DFT results

DFT-PBEsol gives a nanosheet of Al3In2GaSe6 (remark: doubtful) an ionisation energy of 5.81 eV. r²SCAN+rVV10 predicts that a nanosheet of Sb4S3Te3 in Cm, no. 8 (number of layers: 2) has an ionisation energy of 5.01 eV. DFT (LDA) predicts that the (010) Zn2SSe surface in Cm, no. 8 (film thickness 5.8 Å) has an ionisation energy of 6.12 eV. PBE+D3(BJ) predicts that a nanosheet of CaPb3I8 in P-3m1, no. 164 (number of layers: 2) has an ionisation energy of 6.33 eV. DFT-PBEsol gives a nanosheet of WMoTe3S (remark: doubtful) an ionisation energy of 4.67 eV. DFT-PBEsol predicts that the (010) SiGe2N4 surface in P2_1/m, no. 11 (film thickness 7.6 Å) has an ionisation energy of 5.92 eV. PBE+D3 predicts that a nanosheet of Sn3ZnO4 in Amm2, no. 38 (number of layers: 2) (remark: doubtful) has an ionisation energy of 4.78 eV. HSE06@PBE gives the (100) GeSe2 surface in Fdd2, no. 43 (film thickness 9.8 Å) an ionisation energy of 5.99 eV. DFT (LDA) gives the (010) surface of AlB2N3 in Cm (5.3 Å film) an ionisation energy of 5.46 eV. DFT-PBE predicts that a sheet of HfZrSeSO4 (remark: doubtful) has an ionisation energy of 5.08 eV. DFT-PBEsol gives a nanosheet of ε-MoO3 (number of layers: 2) an ionisation energy of 8.45 eV. As measured, MoO3 (Pnma) has an ionisation energy of 9.5 eV. DFT-r2SCAN gives a nanosheet of WS2 an ionisation energy of 5.88 eV. HSE06@PBE gives a sheet of GaTe in R3m (2 layers) an ionisation energy of 5.22 eV. Experiment gives GaTe (C2/m) an ionisation energy of 4.95 eV. optB86b-vdW gives a nanosheet of SnPtS2Se2 in P2/m, no. 10 (1-layer-thick film) an ionisation energy of 6.08 eV. DFT-PBE predicts that the (11-20) SrCuP surface in P6_3/mmc, no. 194 (film thickness 6.2 Å) has an ionisation energy of 3.71 eV. LAK gives the (0001) hexagonal Na3Bi surface in P6_3/mmc, no. 194 (film thickness 19.3 Å) an ionisation energy of 2.83 eV.